Computed values

Formula; Space group; System; Theory; Remark; Result
α-aluminium oxide; R-3c; molybdenum in an interstitial position (Mo_i), total magnetization (μB): 2 for q = +4, 3 for q = +3; hybrid DFT (HSE06); "the same atoms are lower as another defect; an unsure charge correction; such energies were too low in their lab check"; "vertical emission energy for radiative capture of an electron by the defect in charge state +4 5.50 eV; vertical electron photoionization energy of the defect in charge state +3 7.78 eV; vertical transition energy for radiative hole capture, initial charge state +3 0.33 eV; E_opt (vertical), hole photoionization to the valence band from charge +4 2.61 eV"
single O adatom on the V(110) surface; -; -; RPBE; "the same calculation in r2SCAN+rVV10 missed its lab check on barriers; the slab's magnetism may be an artefact"; Ed (hopping, easiest direction) 0.491 eV